Calculated properties

Ca3SnTe4 in P4/mmm, V_Te center, site 1d at 0.5 0.5 0.5 / HSE06 / (2+/+) charge transition level above the VBM 0.33 eV / (2+/+) charge transition level below the CBM 0.64 eV / (+/0) charge transition level above the VBM 0.38 eV / (+/0) charge transition level below the CBM 0.59 eV / (0/−) charge transition level above the VBM 0.85 eV / (0/−) charge transition level below the CBM 0.12 eV
BaSrCa2 in Cm / r²SCAN / ħω_p 1.06 eV / √⟨v_F²⟩ 2.06 ×10⁵ m/s / figure of merit ρ0λ 97.7 ×10⁻¹⁶ Ω m² / minimum plasma energy ħω_p 0.86 eV / maximum Drude plasma frequency 1.24 eV / ρλ along the most favorable axis 71.7 ×10⁻¹⁶ Ω m²
Mg3AuIn in Pm-3m, 197Au Mössbauer resonance / r²SCAN / gold quadrupole splitting Δ -1.84 mm/s / Vzz(Au) -17.3 ×10²¹ V/m² / ηQ(Au) 0.00
BaMg4Au in Pmma / r²SCAN / Vzz(Au) 7.39 ×10²¹ V/m² / ηQ(Au) 0.42
C15 GdFe2 in Fd-3m / r²SCAN / ΔE_hull 8 meV per atom
YVO4 in I41/amd, on the r2SCAN structure / r2SCAN with independent particles and G0W0's gap, at 589 nm / n 2.03 / birefringence 0.171; vs experimental value: refractive index 2.1 (tetragonal, single crystal, average index), size of the birefringence 0.23 (tetragonal, single crystal, at 589 nm)
FeRh2Ir in I-4m2 / r2SCAN + SOC / mL(Fe) with the spin axis along [1 0 0.35] 0.073 μB / mL(Ir) with the spin axis along [1 0 0.35] -0.028 μB / orbital moment μL of Fe for b-axis magnetisation 0.078 μB
GdYAg2O4 in P-3m1 / r2SCAN + SOC / mL(Gd) with the spin axis along [−0.06 −0.13 1] 0.019 μB / orbital moment of Gd for a-axis magnetisation 0.016 μB